r²SCAN run on LaYAl2O6 (I-42m), -1.5% biaxial strain in the (001) plane finished: strain component in the direction normal to (001) = 1.157 %
GGA-PBEsol run on orthorhombic Cd2 Hg1 S3 (Imm2), (001)-plane biaxial strain: -2.25%, cell clamped out of plane finished: lowest zone-center optical phonon frequency (negative if imaginary) = 26.11 cm-1
GGA-PBEsol run on WFe (Cmmm), -2.4% biaxial strain in the (001) plane finished: density of states within about 0.4 eV of the Fermi energy = 0.797 states/eV per atom, max. atomic spin moment m_s = 1.900 Bohr magnetons, strain energy = 27.30 meV/atom, average of the two in-plane principal stresses (tension taken as positive) = -14.29 GPa
HSE run on tetragonal Al2 La1 O6 Sc1 (P4/mmm) finished: calculated bandgap energy = 3.49 eV